With harmonic transition-state theory on r²SCAN+rVV10//rev-vdW-DF2, we obtain for the surface step CHCHCHCH* + O* → CHCHCHC* + OH* on the (110) face of molybdenum (remark: the same calculation in rev-vdW-DF2 missed its lab check on barriers) a log10 of the forward rate constant in s⁻¹ at 200 °C, per site at unit coverages of -0.1, a log10 of the forward rate constant in s⁻¹ at 300 °C, per site at unit coverages of 2.2, a log10 of the forward rate constant in s⁻¹ at 400 °C, per site at unit coverages of 3.8 and a log10 of the reverse rate coefficient in s⁻¹ per surface site at 300 °C, for unit coverages of the reacting species of 8.8.
Calculations on CH<sub>2</sub>CHCH<sub>2</sub>* → CH<sub>2</sub>CH* + CH<sub>2</sub>* on Si-terminated PtSi(011) (b < a < c) with harmonic transition-state theory on optB88-vdW//rev-vdW-DF2 (remark: the same calculation in rev-vdW-DF2 missed its lab check on barriers) yield a log10 of the forward rate constant in s⁻¹ at 200 °C of -5.8, a log10 of the forward rate constant in s⁻¹ at 300 °C of -2.3, a log10 of the forward rate constant in s⁻¹ at 400 °C of 0.2 and a log10 of the reverse rate coefficient in s⁻¹ per surface site at 300 °C, for unit coverages of the reacting species of 2.3.
Calculations on the surface reaction SiH<sub>3</sub>N(C(CH<sub>3</sub>)(NCH(CH<sub>3</sub>)<sub>2</sub>))(CH(CH<sub>3</sub>)<sub>2</sub>)(ads) → iPr-AMD(ads) + SiH<sub>3</sub>(ads) on δ-Ni<sub>2</sub>Si(100) with Ni termination (lattice parameters b < a < c) (iPr-amd: N,N'-diisopropylacetamidinate) with harmonic transition-state theory on r²SCAN+rVV10//rev-vdW-DF2 (remark: the same calculation in rev-vdW-DF2 missed its lab check on barriers; it probably has a faster way to split) yield a log10 of the forward rate constant in s⁻¹ at 200 °C of 2.5, a log10 of the forward rate constant in s⁻¹ at 300 °C of 4.3, a log10 of the forward rate constant in s⁻¹ at 400 °C of 5.5, a log10 of the reverse rate coefficient in s⁻¹ per surface site at 300 °C, for unit coverages of the reacting species of -1.9 and a base-10 logarithm of the reactive sticking coefficient at 300 °C of 0.0.
With harmonic transition-state theory on rev-vdW-DF2, we obtain for the reaction Mo((CH3)3CN)(N(CH3)2)* → Mo(N(CH3)2)* + (CH3)3CN* on Si-terminated hexagonal MoSi2(10-11) (remark: this method missed its lab check on barriers; the saddle has no imaginary mode on a rigid slab) a log10 of the forward rate constant in s⁻¹ at 200 °C of 11.6, a log10 of the forward rate constant in s⁻¹ at 300 °C of 12.1, a log10 of the forward rate constant in s⁻¹ at 400 °C of 12.5 and a log10 of the reverse rate coefficient in s⁻¹ per surface site at 300 °C, for unit coverages of the reacting species of 7.1.
Calculations on Si(CH<sub>3</sub>)<sub>2</sub>(OH)* dissociation into Si(CH<sub>3</sub>)<sub>2</sub>* and OH* on W(110) with harmonic transition-state theory on rev-vdW-DF2 (remark: this method missed its lab check on barriers) yield a log10 of the forward rate constant in s⁻¹ at 200 °C of 6.7, a log10 of the forward rate constant in s⁻¹ at 300 °C of 7.9, a log10 of the forward rate constant in s⁻¹ at 400 °C of 8.7 and a log10 of the reverse rate coefficient in s⁻¹ per surface site at 300 °C, for unit coverages of the reacting species of 6.3.
Calculations on the reaction cyclo[CH2CH2CH2CHCH]* → cyclo[CH2CH2CHCHCH]* + H* on Rh(211) with harmonic transition-state theory on rev-vdW-DF2 (remark: this method missed its lab check on barriers) yield a log10 of the forward rate constant in s⁻¹ at 200 °C of 11.8, a log10 of the forward rate constant in s⁻¹ at 300 °C of 12.1, a log10 of the forward rate constant in s⁻¹ at 400 °C of 12.3, a log10 of the reverse rate coefficient in s⁻¹ per surface site at 300 °C, for unit coverages of the reacting species of 7.3 and a base-10 logarithm of the reactive sticking coefficient at 300 °C of 0.0.
Calculations on the reaction SiH3Cl* → SiH2Cl* + H* on Si-terminated HfSi(210) (axes b < c < a) with harmonic transition-state theory on r²SCAN+rVV10//rev-vdW-DF2 (remark: the same calculation in rev-vdW-DF2 missed its lab check on barriers; it probably has a faster way to split) yield a log10 of the forward rate constant in s⁻¹ at 200 °C of 10.7, a log10 of the forward rate constant in s⁻¹ at 300 °C of 11.2, a log10 of the forward rate constant in s⁻¹ at 400 °C of 11.6, a log10 of the reverse rate coefficient in s⁻¹ per surface site at 300 °C, for unit coverages of the reacting species of 11.1 and a base-10 logarithm of the reactive sticking coefficient at 300 °C of 0.0.
Calculations on the reaction AlH<sub>3</sub>* + CuI* → AlH<sub>3</sub>I* + Cu* on the Al-terminated θ-CuAl<sub>2</sub>(001) surface with harmonic transition-state theory on r²SCAN+rVV10//rev-vdW-DF2 (remark: the same calculation in rev-vdW-DF2 missed its lab check on barriers) yield a log10 of the forward rate constant in s⁻¹ at 200 °C, per site at unit coverages of 5.0, a log10 of the forward rate constant in s⁻¹ at 300 °C, per site at unit coverages of 6.4 and a log10 of the forward rate constant in s⁻¹ at 400 °C, per site at unit coverages of 7.3.
Calculations on bond cleavage in Ta(NH<sub>2</sub>)* yielding Ta(NH)* + H* on ε-TaN(10-11) terminated by N atoms with harmonic transition-state theory on RPBE//rev-vdW-DF2 yield a log10 of the forward rate constant in s⁻¹ at 200 °C of 4.2, a log10 of the forward rate constant in s⁻¹ at 300 °C of 5.8, a log10 of the forward rate constant in s⁻¹ at 400 °C of 7.0 and a log10 of the reverse rate coefficient in s⁻¹ per surface site at 300 °C, for unit coverages of the reacting species of -2.7.
Calculations on SiI<sub>2</sub>* → SiI* + I* on the Si-terminated C54-TiSi<sub>2</sub>(111) surface with harmonic transition-state theory on rev-vdW-DF2 (remark: this method missed its lab check on barriers) yield a log10 of the forward rate constant in s⁻¹ at 200 °C of 8.3, a log10 of the forward rate constant in s⁻¹ at 300 °C of 9.1, a log10 of the forward rate constant in s⁻¹ at 400 °C of 9.6, a log10 of the reverse rate coefficient in s⁻¹ per surface site at 300 °C, for unit coverages of the reacting species of 7.8 and a base-10 logarithm of the reactive sticking coefficient at 300 °C of 0.0.
Calculations on CHCHCHC(a) → CHCHCC(a) + H(a) on IrAl(110)-Al/Ir with harmonic transition-state theory on optB88-vdW//rev-vdW-DF2 (remark: the same calculation in rev-vdW-DF2 missed its lab check on barriers) yield a log10 of the forward rate constant in s⁻¹ at 200 °C of 1.0, a log10 of the forward rate constant in s⁻¹ at 300 °C of 3.1, a log10 of the forward rate constant in s⁻¹ at 400 °C of 4.6 and a log10 of the reverse rate coefficient in s⁻¹ per surface site at 300 °C, for unit coverages of the reacting species of 2.2.
Calculations on the surface reaction C<sub>2</sub>H<sub>5</sub>(ads) → C<sub>2</sub>H<sub>4</sub>(ads) + H(ads) on Al/Ni-terminated NiAl(110) initially covered with CN at 4.3 per nm² (cell cross-section 0.94 nm^2) with harmonic transition-state theory on r²SCAN+rVV10//rev-vdW-DF2 (remark: the same calculation in rev-vdW-DF2 missed its lab check on clean surfaces' barriers; the search may have missed a lower arrangement of the layer) yield a log10 of the forward rate constant in s⁻¹ at 200 °C of 5.6, a log10 of the forward rate constant in s⁻¹ at 300 °C of 6.8, a log10 of the forward rate constant in s⁻¹ at 400 °C of 7.7 and a log10 of the reverse rate coefficient in s⁻¹ per surface site at 300 °C, for unit coverages of the reacting species of 6.8.
With harmonic transition-state theory on optB88-vdW//rev-vdW-DF2, we obtain for H loss from cyclo[CH<sub>2</sub>CH<sub>2</sub>CH<sub>2</sub>CH<sub>2</sub>CH<sub>2</sub>]* to the surface, giving cyclo[CH<sub>2</sub>CH<sub>2</sub>CH<sub>2</sub>CH<sub>2</sub>CH]* + H*, on Ru(10-11) (remark: the same calculation in rev-vdW-DF2 missed its lab check on barriers) a log10 of the forward rate constant in s⁻¹ at 200 °C of 6.8, a log10 of the forward rate constant in s⁻¹ at 300 °C of 7.7, a log10 of the forward rate constant in s⁻¹ at 400 °C of 8.4, a log10 of the reverse rate coefficient in s⁻¹ per surface site at 300 °C, for unit coverages of the reacting species of 5.6 and a base-10 logarithm of the reactive sticking coefficient at 300 °C of -1.6.
Calculations on CH<sub>2</sub>CHCH(a) → CHCHCH(a) + H(a) on CoSi<sub>2</sub>(110)-Co/Si with harmonic transition-state theory on RPBE//rev-vdW-DF2 yield a log10 of the forward rate constant in s⁻¹ at 200 °C of 4.9, a log10 of the forward rate constant in s⁻¹ at 300 °C of 6.4, a log10 of the forward rate constant in s⁻¹ at 400 °C of 7.5 and a log10 of the reverse rate coefficient in s⁻¹ per surface site at 300 °C, for unit coverages of the reacting species of 3.4.
Calculations on the reaction Me-amd* → CH3NC(CH3)NCH2* + H* on Al/Rh-terminated RhAl(110) (Me-amd: N,N'-dimethylacetamidinate) with harmonic transition-state theory on optB88-vdW//rev-vdW-DF2 (remark: the same calculation in rev-vdW-DF2 missed its lab check on barriers) yield a log10 of the forward rate constant in s⁻¹ at 200 °C of 5.4, a log10 of the forward rate constant in s⁻¹ at 300 °C of 6.6, a log10 of the forward rate constant in s⁻¹ at 400 °C of 7.5 and a log10 of the reverse rate coefficient in s⁻¹ per surface site at 300 °C, for unit coverages of the reacting species of 5.6.
Calculations on the reaction AlH2(Cp)* → AlH2* + (Cp)* on Al-terminated Al3Ti(110) with harmonic transition-state theory on RPBE//rev-vdW-DF2 (remark: the saddle is mainly another motion than the bond's breaking) yield a log10 of the forward rate constant in s⁻¹ at 200 °C of 5.1, a log10 of the forward rate constant in s⁻¹ at 300 °C of 6.6, a log10 of the forward rate constant in s⁻¹ at 400 °C of 7.6, a log10 of the reverse rate coefficient in s⁻¹ per surface site at 300 °C, for unit coverages of the reacting species of 9.4 and a base-10 logarithm of the reactive sticking coefficient at 300 °C of -0.5.
With harmonic transition-state theory on r²SCAN+rVV10//rev-vdW-DF2, we obtain for cleavage of iodine from surface-bound SiI<sub>2</sub>OH, with SiIOH and I both staying adsorbed, on tetragonal WSi<sub>2</sub>(112) terminated by silicon (remark: the same calculation in rev-vdW-DF2 missed its lab check on barriers; the saddle has no imaginary mode on a rigid slab) a log10 of the forward rate constant in s⁻¹ at 200 °C of 12.0, a log10 of the forward rate constant in s⁻¹ at 300 °C of 12.0, a log10 of the forward rate constant in s⁻¹ at 400 °C of 12.1 and a log10 of the reverse rate coefficient in s⁻¹ per surface site at 300 °C, for unit coverages of the reacting species of 8.8.
With harmonic transition-state theory on RPBE//rev-vdW-DF2, we obtain for AlI(ad) + H(ad) → Al(ad) + HI(ad) on Al/Sc-terminated Al<sub>3</sub>Sc(111) (remark: only an estimate, as no saddle converged) a log10 of the forward rate constant in s⁻¹ at 200 °C, per site at unit coverages of -9.1, a log10 of the forward rate constant in s⁻¹ at 300 °C, per site at unit coverages of -5.3, a log10 of the forward rate constant in s⁻¹ at 400 °C, per site at unit coverages of -2.6 and a log10 of the reverse rate coefficient in s⁻¹ per surface site at 300 °C, for unit coverages of the reacting species of 9.2.
With harmonic transition-state theory on RPBE//rev-vdW-DF2, we obtain for the reaction TaBr5* + AlCl2* → TaBr4* + AlBrCl2* on Al-terminated Al3Ta(110) (remark: further bonds break past the saddle) a log10 of the forward rate constant in s⁻¹ at 200 °C, per site at unit coverages of 10.0, a log10 of the forward rate constant in s⁻¹ at 300 °C, per site at unit coverages of 10.4, a log10 of the forward rate constant in s⁻¹ at 400 °C, per site at unit coverages of 10.7 and a log10 of the reverse rate coefficient in s⁻¹ per surface site at 300 °C, for unit coverages of the reacting species of -2.0.
Calculations on the surface reaction Al(CH<sub>3</sub>)<sub>3</sub>Br* + TiBr<sub>3</sub>* → Al(CH<sub>3</sub>)<sub>2</sub>Br* + Ti(CH<sub>3</sub>)Br<sub>3</sub>* on the Al-terminated γ-TiAl(110) surface with harmonic transition-state theory on r²SCAN+rVV10//rev-vdW-DF2 (remark: the same calculation in rev-vdW-DF2 missed its lab check on barriers; the energy of spin polarization is rev-vdW-DF2's; the barrier may be too low, as DFT didn't follow the whole path; only an estimate, as no saddle converged; the slab's lower magnetic state isn't used) yield a log10 of the forward rate constant in s⁻¹ at 200 °C, per site at unit coverages of 10.9, a log10 of the forward rate constant in s⁻¹ at 300 °C, per site at unit coverages of 10.9 and a log10 of the forward rate constant in s⁻¹ at 400 °C, per site at unit coverages of 11.0.
Calculations on Zn(C<sub>2</sub>H<sub>5</sub>)* dissociation into Zn* and C<sub>2</sub>H<sub>5</sub>* on Ni(111) with harmonic transition-state theory on rev-vdW-DF2 (remark: this method missed its lab check on barriers) yield a log10 of the forward rate constant in s⁻¹ at 200 °C of 4.8, a log10 of the forward rate constant in s⁻¹ at 300 °C of 6.1, a log10 of the forward rate constant in s⁻¹ at 400 °C of 7.0 and a log10 of the reverse rate coefficient in s⁻¹ per surface site at 300 °C, for unit coverages of the reacting species of 6.8.
With harmonic transition-state theory on optB88-vdW//rev-vdW-DF2, we obtain for breakdown of Co(CO)(NO) already adsorbed on Al/Co-terminated CoAl(110) into Co(CO)* and NO* (remark: the same calculation in rev-vdW-DF2 missed its lab check on barriers; the saddle has no imaginary mode on a rigid slab) a log10 of the forward rate constant in s⁻¹ at 200 °C of 7.5, a log10 of the forward rate constant in s⁻¹ at 300 °C of 8.4, a log10 of the forward rate constant in s⁻¹ at 400 °C of 9.1 and a log10 of the reverse rate coefficient in s⁻¹ per surface site at 300 °C, for unit coverages of the reacting species of 10.9.
With harmonic transition-state theory on rev-vdW-DF2, we obtain for CHC* dissociation into CH* and C* on the Si-terminated NbSi<sub>2</sub>(10-12) surface (remark: this method missed its lab check on barriers) a log10 of the forward rate constant in s⁻¹ at 200 °C of 1.4, a log10 of the forward rate constant in s⁻¹ at 300 °C of 3.5, a log10 of the forward rate constant in s⁻¹ at 400 °C of 5.0 and a log10 of the reverse rate coefficient in s⁻¹ per surface site at 300 °C, for unit coverages of the reacting species of 6.2.
Calculations on CHCHCHCCH* → CHCHCCH* + CH* on Si-terminated IrSi(011) (b < a < c) with harmonic transition-state theory on r²SCAN+rVV10//rev-vdW-DF2 (remark: the same calculation in rev-vdW-DF2 missed its lab check on barriers) yield a log10 of the forward rate constant in s⁻¹ at 200 °C of -2.1, a log10 of the forward rate constant in s⁻¹ at 300 °C of 0.6, a log10 of the forward rate constant in s⁻¹ at 400 °C of 2.5 and a log10 of the reverse rate coefficient in s⁻¹ per surface site at 300 °C, for unit coverages of the reacting species of 5.5.